Calculated properties

Q: What does PBEsol ΔSCF on HSE06 geometries give for a C atom (bonded to 3 Si at 1.77 to 1.78 Å; 2.1 Å from the defect's centre; 2.0 Å into the 4H-SiC from the interface) at a Si vacancy (charge -3; spin moment 1 μB; 3.8 Å into the 4H-SiC from the interface) in a stack of SiO2 on 4H-SiC(11-20) (remark: atoms' shifts narrowly missed their lab check; one small model of the interface)?
A: The C 1s binding-energy shift excluding final-state screening, vs. the same atom with no defect is -2.80 eV and the C 1s chemical shift due to final-state effects, relative to the same atom in the defect-free system is -0.12 eV.